PET-OMat-S (machine-learned potential) predicts that triclinic CuTaVO₆ (P1̄, #2) (P1̄ ordering, 33% unlike pairs) (remark: not the ground state) has an energy relative to the P1 order of -6.868 meV/atom.
r²SCAN predicts that monoclinic Cd₂SnGeP₃As (Cm, #8) has an energy relative to the P1 order of 42.53 meV/atom.
TPSSh predicts that monoclinic LiAgHgSnS₃Te (Cc, #9) (remark: doubtful: it includes the strain energy of another functional's geometry) has an energy relative to the P1 order of 63.48 meV/atom.